Simulation summary

formula	system	method	remark	ground-state QTAIM charge of Ir [e]	Ir Bader charge (core-hole state, incl. hole charge) [e]	range of initial-state Ir 4f7/2 core-level shifts among like atoms (max − min) [eV]
adsorbate-free Ir (111) facet	surface Ir atom (bonded to 9 Ir, and to O of the adsorbate; 0.1 Å above the adsorbate-free surface's top heavy atom; one of 4 alike) beside reacted H2O2 (split into H2O (on Ir) and O (on Ir)), adsorbate coverage of 0.98 per nm²	r2SCAN on r2SCAN+rVV10 geometries	other products may be lower	0.15	-0.01	0.08